H2Hg2O3 in P-3m1, on the lattice of H2Cd2O3; vdW-DF-cx (remark: without LO-TO splitting); ω_max(Γ) 3473 1/cm
SrV2PdSe8 in P-3; PET-MAD-S 1.6 (machine-learned potential); mean atomic volume 24.7 Å3/atom
IrRhPt10 in I4/mmm, biaxially strained by -1.5% in the (001) plane; r²SCAN; out-of-plane strain ε_⊥ for the (001) orientation 1.880 %
RbN3 in P4/mmm; SevenNet-l3i5+D3(BJ) (machine-learned potential); Hill-averaged shear modulus G_H 6.85 GPa; Young's modulus (Voigt–Reuss–Hill average) 18.58 GPa; elastic stiffness coefficient c11 32.90 GPa; elastic stiffness coefficient c12 11.40 GPa; elastic stiffness coefficient c13 11.66 GPa; elastic stiffness coefficient c33 69.50 GPa
Ga2AlAs3 in P3m1, under 1 GPa; PBEsol; computed electronic band gap 0.81 eV
ordered Li3Sb0.25As0.75 in Pm-3m; PBEsol; polycrystalline P-wave velocity 5.225 km s⁻¹; aggregate shear-wave velocity V_S 3.291 km s⁻¹; Debye temperature (elastic) 439.1 K
PdInO2 in R-3m; PBEsol; elastic stiffness coefficient c13 111.8 GPa; elastic stiffness coefficient c33 409.9 GPa; elastic stiffness coefficient c44 26.76 GPa; isotropically averaged Drude plasma energy 3.390 eV; ħω_p,ab 4.107 eV; c-axis Drude plasma frequency 0.867 eV
CsZnSbBr6 in P312; PET-OMat-S (machine-learned potential); elastic stiffness coefficient c44 4.18 GPa; highest zone-center phonon frequency of the computed cell 181.3 1/cm; Poisson's ratio (Voigt–Reuss–Hill average) 0.330; polycrystalline P-wave velocity 2.221 km s⁻¹; aggregate shear-wave velocity V_S 1.118 km s⁻¹; Debye temperature (elastic) 108.6 K